Formula	Space group	System	Method	Remark	Calculated E_gap [eV]
Al4PNSb2	#38	-	HSE06	-	0.0
B5Bi2As2Sb	#160	+1% biaxial strain in the (0001) plane	r²SCAN	-	0.4
LaCuO2	P63/mmc	-	HSE06	-	3.9
SiSeSF5	Cm	-	HSE06+D3(BJ)	-	0.0
SrSbO3	#148	-	HSE06	doubtful: two programs disagree under PBEsol	2.2
zirconium tantalum sulfide (ZrTaS4)	#8	-	HSE06+D3(BJ)	-	0.0
SrAu2Te2	I4/mmm	-	LDA	-	0.0
In4N2PAs	#25	-	PBEsol	-	0.0
MgVO3	Cmcm	-2% uniaxial strain along [001]	r²SCAN	-	1.8
Pb3Ge2Se2Te3	Imm2	on the lattice of Pb3Sn2Se2Te3	HSE06	-	1.0
GeSi5C2	Pmm2	+1.2% uniaxial strain along [100]	GFN1-xTB (tight binding)	-	0.3
BaSrAuBi	F-43m	-	HSE06	-	0.7